Calculated properties

crystal; symmetry; system; theory; remark; result
AlMn5Si4; P4/mmm; -; PET-OMat-S (machine-learned potential); doubtful: it relaxed to a cell whose proportions differ from the given one's by over 8%; "c44 90.73 GPa; ν_VRH 0.355; aggregate compressional wave velocity VP 6.356 km/s; shear sound speed (polycrystalline) 3.015 km/s; Debye temperature derived from elastic moduli 448.0 K"
Ge4MnNi3Y2; P-4m2; -; MACE-MPA-0 (machine-learned potential); -; "c44 53.21 GPa; ν_VRH 0.308; aggregate compressional wave velocity VP 4.698 km/s; shear sound speed (polycrystalline) 2.476 km/s; Debye temperature derived from elastic moduli 323.1 K"
Ga2In3Lu3Ni; P-62m; -; PET-OMat-S (machine-learned potential); -; "c44 67.07 GPa; ν_VRH 0.235; aggregate compressional wave velocity VP 3.908 km/s; shear sound speed (polycrystalline) 2.299 km/s; Debye temperature derived from elastic moduli 275.4 K"
CoInMn; I4mm; -; PET-OMat-S (machine-learned potential); -; "c44 77.52 GPa; ν_VRH 0.298; aggregate compressional wave velocity VP 4.595 km/s; shear sound speed (polycrystalline) 2.466 km/s; Debye temperature derived from elastic moduli 332.1 K"
Nb2VW; P4/mmm; -; MACE-MPA-0 (machine-learned potential); -; "c44 15.92 GPa; ν_VRH 0.405; aggregate compressional wave velocity VP 4.846 km/s; shear sound speed (polycrystalline) 1.936 km/s; Debye temperature derived from elastic moduli 256.4 K"
C2Hf3N2Ru; R-3m; -; PET-OMat-S (machine-learned potential); -; "c44 167.2 GPa; ν_VRH 0.244; aggregate compressional wave velocity VP 6.007 km/s; shear sound speed (polycrystalline) 3.496 km/s; Debye temperature derived from elastic moduli 512.4 K"
IrO6Ta2; P-3m1; -; SevenNet-l3i5 (machine-learned potential); -; "c44 108.4 GPa; ν_VRH 0.322; aggregate compressional wave velocity VP 5.175 km/s; shear sound speed (polycrystalline) 2.652 km/s; Debye temperature derived from elastic moduli 401.2 K"
Ba5Bi2OSe; P4/mmm; constrained to the Ba5Bi2OTe lattice; SevenNet-0+D3(BJ) (machine-learned potential); -; "c44 11.60 GPa; ν_VRH 0.298; aggregate compressional wave velocity VP 2.847 km/s; shear sound speed (polycrystalline) 1.527 km/s; Debye temperature derived from elastic moduli 149.9 K"
NbRu2Cu; P4/mmm; -; PET-OMat-S (machine-learned potential); -; "c44 149.2 GPa; ν_VRH 0.296; aggregate compressional wave velocity VP 5.833 km/s; shear sound speed (polycrystalline) 3.140 km/s; Debye temperature derived from elastic moduli 429.5 K"
ordered Ga0.2Al0.8P0.8As0.2; R3m; -; PET-OMAD-S (machine-learned potential); -; "c44 35.96 GPa; ν_VRH 0.276; hardness (Vickers, empirical estimate) 6.243 GPa; aggregate compressional wave velocity VP 6.681 km/s; shear sound speed (polycrystalline) 3.715 km/s; Debye temperature derived from elastic moduli 447.4 K"
VNbTiRu3; P4mm; -; MACE-MPA-0 (machine-learned potential); -; "c44 50.15 GPa; ν_VRH 0.347; aggregate compressional wave velocity VP 5.872 km/s; shear sound speed (polycrystalline) 2.839 km/s; Debye temperature derived from elastic moduli 386.8 K"
GaIn6Sb7; R3; -; PBEsol; -; "c44 19.02 GPa; ν_VRH 0.289; hardness (Vickers, empirical estimate) 3.246 GPa; aggregate compressional wave velocity VP 3.577 km/s; shear sound speed (polycrystalline) 1.947 km/s; Debye temperature derived from elastic moduli 200.2 K"